First-principles data

fluorinated monoclinic HfO2(-111), with 18.3 F per nm², after adding 3.1 HF per nm², one impact of a neutral 25 eV Ar atom, normal incidence, impact parameter 1.60 Å to F (2.5 Å below the top) and 0.76 Å to another F (3.6 Å below the top), slab at 0 K by r2SCAN meta-GGA (remark: not checked against measurements; one trajectory, not a mean; too near zero to tell its sign) => net energy change of the relaxed slab plus any departed species at rest, relative to the pristine slab and the free projectile 0.13 eV
gas-phase ion-pair formation e⁻ + Mo(CO)(PMe3) → Mo(PMe3)⁻ (as loosely held pieces) + CO⁺ + e⁻ by B2GP-PLYP-D3(BJ)//ωB97X-D3(BJ) (remark: not checked against measurements; spin-contaminated) => Eth (thermochemical, 0 K) 15.74 eV
H₃PO₄-facilitated water attack on cluster-modeled SiGe (SiH₃-GeH₃) with Si-Ge bond rupture in an aqueous medium, explicit solvation by 3 extra waters, 1 molar etchant, direct channel, not via an adduct by LC-ωPBE-D3(BJ)/SMD//B3LYP-D4 (remark: this method missed its lab check; ωB97M-V's barriers for Ge and SiGe are far above those from measured etch rates) => ΔG‡ at 25 °C (maximum rise in G from the reactants or any prior minimum) 133.2 kJ/mol, log₁₀(k_TST/s⁻¹) per bond (25 °C, [etchant] = 1 M) -10.5
wurtzite aluminum nitride, Ge incorporated on the Al sublattice paired with a N self-interstitial, charge -1, spin 1/2, about Cs symmetry, nucleus: Al with 4 N at 1.89 to 1.91 Å, 2.72 Å from the atom with the most spin, mean of 2 alike by DD-PBE0 on HSE06 geometries (remark: this charge is never the stable one; the isotropic part lacks core polarization) => a_iso(²⁷Al) -11.0 MHz, ²⁷Al anisotropic hyperfine constant b (A∥ = a + 2b) 2.69 MHz
reaction AlH2(N(CH3)2)* → AlH(N(CH3)2)* + H* on Al-terminated D023-ZrAl3(110) by optB88-vdW//rev-vdW-DF2 (remark: this method puts whole depositions too far uphill) => energy change of the surface reaction, each species adsorbed on its own 0.16 eV
bare Ge(100) surface with buckled (asymmetric) dimers ordered p(2×2), reaction BCl3 → BCl2* + Cl* (dissociative adsorption), 1.28 nm² surface cell by r2SCAN+rVV10 => TS distance between the B and Ge atoms that become bonded 2.11 angstrom, TS distance between the Cl and Ge atoms that become bonded 2.42 angstrom, transition-state interatomic distance of the B–Cl bond broken in the reaction 2.16 angstrom, lower bound on the imaginary mode frequency at the first-order saddle point 50 cm-1
MoP (P-6m2), interstitial C, most stable site, C taken from CH4 with release of H2 by r2SCAN+rVV10 on rescaled r2SCAN geometries (remark: not checked against measurements) => dissolution energy neglecting zero-point vibrations 5.16 eV, solution energy including r2SCAN zero-point energy 4.59 eV
surface reaction HCHO* → CH₂* + O* over Ru(0001) at a Me-amd coverage of 3.1 per nm², 1.59 nm² cell, Me-amd: N,N'-dimethylacetamidinate by optB88-vdW//rev-vdW-DF2 (remark: the same calculation in rev-vdW-DF2 missed its lab check on clean surfaces' barriers) => Ea from the adsorbed reactant 0.81 eV, activation energy of the reverse reaction from the separately adsorbed products 1.92 eV
amorphous 2:3:1 indium-gallium-zinc oxide, Zn atom (bonded to 6 O; to 5 O without the defect; 2.17 Å from the defect) at interstitial H (charge -1; as a hydroxyl; nearest metals Zn at 2.2 Å, In at 2.4 Å, In at 2.6 Å, In at 2.8 Å and Ga at 3.3 Å) by HSE06 on r2SCAN geometries (remark: such values missed their lab check; a learned potential made the glass; metals trap two of the electrons, and in HSE06 such forms are almost never as stable as charge +1) => ⁶⁷Zn quadrupolar coupling constant C_Q 4.0 MHz
HZO (Pc), Ta incorporated on the Hf sublattice paired with an interstitial H atom, polar orthorhombic phase, Hf and Zr in alternate (001) planes, charge -1, spin 1/2, about C1 symmetry, nucleus: O with 1 Ta at 2.12 Å, 2 Zr at 2.19 to 2.23 Å and 1 Hf at 2.26 Å, 2.12 Å from the atom with the most spin by DD-PBE0 on HSE06 geometries => isotropic hyperfine interaction with the oxygen-17 nucleus 0.61 MHz, ¹⁷O anisotropic hfi parameter (A∥ − a)/2 -4.46 MHz, oxygen-17 quadrupole coupling constant (QCC) 1.74 MHz, Voronoi atomic spin population ρ 0.038 electrons
amorphous Ga-Zn mixed oxide with a molar Ga-to-Zn ratio of 5:1, O atom (bonded to 3 Ga and 1 Zn; 3.99 Å from the defect) at an O vacancy holding one H (charge +1; as H on metal; the missing O was bonded to 3 Ga; nearest metals Ga at 1.7 Å, Ga at 2.7 Å, Ga at 2.8 Å, Ga at 3.1 Å and Ga at 3.4 Å) by r2SCAN meta-GGA (remark: not checked against measurements; a learned potential made the glass; without the cell's charged background, about 0.2 eV higher per unit of positive charge; with the core hole its sign may differ) => initial-state contribution to the O 1s binding energy shift from the average over O atoms in the defect-free film 0.31 eV, initial-state O 1s core-level shift (CLS) from the same atom's binding energy in the pristine structure 0.20 eV
nickel disilicide (Fm-3m), migration of the Na interstitial by r2SCAN meta-GGA => Bader charge of Na in the lowest-energy configuration 0.74 e, Na magnetic moment in the lowest-energy configuration 0 Bohr magnetons, defect-induced volume change upon relaxation, lowest-energy state 17.3 Å^3, shortest Na–Si interatomic distance in the most stable configuration 2.48 angstrom, shortest Na–Ni interatomic distance in the most stable configuration 2.72 angstrom
clean Rh(111) surface, surface Rh atom (bonded to 9 Rh, and to C and 2 Co of the adsorbate; 0.1 Å above the adsorbate-free surface's top heavy atom) beside intact adsorbed dicobalt hexacarbonyl tert-butylacetylene, adsorbate coverage of 1.01 per nm² by r2SCAN on r2SCAN+rVV10 geometries (remark: partly dissociated, with a bond stretched by over 18%; at best metastable, as a reacted form is lower) => ground-state partial charge on Rh from Bader analysis -0.02 e, Rh Bader charge (core-hole state, incl. hole charge) -0.14 e
zinc-blende gallium phosphide (F-43m), Ga self-interstitial, total magnetic moment 0 μB for q = +1 and 1 μB for q = 0 by HISS (remark: one charge is never the lowest (negative U); this method missed its lab check) => (0/+) defect level above the top of the valence band 2.31 eV, donor ionization energy (0/+) 0.23 eV
amorphous 3:2:1 indium-gallium-zinc oxide, In atom (bonded to 5 O at 2.08 to 2.18 Å), non-defective cell, melt-quench realization 6 by HSE06 on r2SCAN geometries (remark: such values missed their lab check, which had only other elements; a learned potential made the glass) => C_Q(¹¹⁵In) -100 MHz
SiH₃Cl* → SiH₂Cl* + H* step on PtSi(011) with Si termination, axes b < a < c, and 17.7 Pt per nm² preadsorbed, surface cell area 1.58 nm² by harmonic transition-state theory on r2SCAN+rVV10//rev-vdW-DF2 (remark: the same calculation in rev-vdW-DF2 missed its lab check on clean surfaces' barriers; the path may rise further; only an estimate, as no saddle converged; further bonds break past the saddle) => log10 of the reactive uptake coefficient per gas-surface collision at T = 300 °C 0.0